Simulation summary

Q: What does MACE-MPA-0 (machine-learned potential) give for rhombohedral Al2LaO6Y (space group R32) (under biaxial strain of -3% in the (10-10) plane)?
A: The atomic volume is 10 Å^3/atom.

Task: estimate the SevenNet-l3i5 (machine-learned potential) result for monoclinic HfO4Sn (space group P2/c).
Answer: atomic volume 14 Å^3/atom

Q: What does PBEsol give for rhombohedral Al3CoCu3 (space group R3m)?
A: The atomic volume is 13 Å^3/atom.

Task: estimate the PBE result for rhombohedral Ga2N5Sc3 (space group R-3m).
Answer: CBM effective mass 0.32 m_e

Task: estimate the PBE result for a freestanding sheet of Pd2S2SeTe (under an in-plane biaxial strain of +2%) (remark: doubtful).
Answer: ionisation energy 5.3 eV

Q: What does PBE+D3(BJ) give for Ta2WMoS8 (space group Pmm2) (-3% biaxial strain in the (010) plane)?
A: The atomic volume is 17 Å^3/atom.

Q: What does PBEsol give for monoclinic O7ScSi2Y (space group C2) (uniaxially strained by -1% along [100])?
A: The calculated minimum vertical band gap is 4.907 eV.

Q: What does HSE06@PBE give for PbCdF4 (space group R-3m)?
A: The calculated minimum vertical band gap is 5.355 eV.

Task: estimate the r2SCAN result for fluorite-type CoSi2 (space group Fm-3m) (remark: without LO-TO splitting).
Answer: top zone-centre optical mode 351 cm-1

Task: estimate the PET-OMat-S (machine-learned potential) result for C14 Fe2Hf (space group P63/mmc) (uniaxially strained by +0.75% along [0001]).
Answer: strain-induced change in total energy 0.419 meV/atom and uniaxial stress (tension positive) 1.353 GPa

Task: estimate the PET-OMAD-S (machine-learned potential) result for tetragonal S4SnTi (space group I-4) (uniaxially strained by +1.5% along [001]).
Answer: atomic volume 26 Å^3/atom

Q: What does SevenNet-0 (machine-learned potential) give for tetragonal O2SSnTi (space group P4/mmm)?
A: The isotropic shear modulus μ (Hill approximation) is 63.32 GPa, the Hill-averaged Young's modulus is 160.8 GPa, the stiffness matrix element C11 is 316.8 GPa, the stiffness matrix element C12 is 129.1 GPa, the stiffness matrix element C13 is 42.05 GPa and the stiffness matrix element C33 is 129.2 GPa.

Task: estimate the GLLB-SC result for monoclinic Ge3N8Si3 (space group C2) (uniaxially strained by +1% along [100]).
Answer: CBM effective mass 0.33 m_e

Task: estimate the r2SCAN result for cubic AlBa2O6Os (space group Fm-3m) (remark: not the ground state).
Answer: atomic volume 12 Å^3/atom

Q: What does PBEsol give for tetragonal CoFe6Pt (space group P4/mmm) (under biaxial strain of -0.8% in the (100) plane)?
A: The atomic volume is 12 Å^3/atom.

Q: What does PBE give for hexagonal CrSb2W (space group P-6m2) (constrained to the WMoSb2 lattice)?
A: The mean nearest-neighbour (NN) spacing is 2.743 Å and the mean distance between the chromium site and the 6 closest atoms is 2.739 Å.